Computed values

Calculations on H8Mg2Na2Ru (Pbam) with r²SCAN yield a bandgap pressure coefficient αP of 47.7 meV/GPa, a computed dE_g/d ln V of -2.05 eV, a computed rate of change of the minimum vertical gap with the natural logarithm of volume of -3.09 eV and an inverse volume compressibility of 43.1 GPa.
Calculations on C12H12Br2CdN4O6 (Fdd2) with r²SCAN+rVV10 yield a bandgap pressure coefficient αP of -61.4 meV/GPa, a computed dE_g/d ln V of 0.87 eV, a computed rate of change of the minimum vertical gap with the natural logarithm of volume of 0.87 eV and an inverse volume compressibility of 14.1 GPa.